First-principles data

[HSE] O vacancy near the interface of the (001) face of monoclinic HfO2 on amorphous SiO2, 0.8 Å from interface 2 on the m-HfO2 side, 2-fold Hf-coordinated site (remark: one site in one model; a lower state of another sort isn't counted; this method missed its lab check): transition level above valence band of monoclinic HfO2 (+2/+1) = 3.65 eV, transition level below conduction band of monoclinic HfO2 (+2/+1) = 2.03 eV, transition level above valence band of amorphous SiO2 (+2/+1) = 4.26 eV, transition level below conduction band of amorphous SiO2 (+2/+1) = 3.21 eV